Calculated properties

Compound; Symmetry; Case; Functional; Remark; Energy of dissociatively adsorbed CH4 with adjacent fragments, using the r²SCAN functional [eV]
CrB-type YSi; -; (010)-oriented surface; r²SCAN; on (010), nearest to Si and Y; 0.33
Ni2IrZn2; C2/m, no. 12; (10-1)-oriented surface; r²SCAN; on (10−1), C next to Ni and Zn, H to Ir and Ni; 0.63
Dy3Ni2IrZn3; P-62m, no. 189; (11-21)-oriented surface; r²SCAN; on the IrZn side of (11−21), nearest to Ir; 0.00
TmCuGe; P63mc, no. 186; (10-12)-oriented surface; r²SCAN; on the Cu side of (10−12), nearest to Cu; -0.36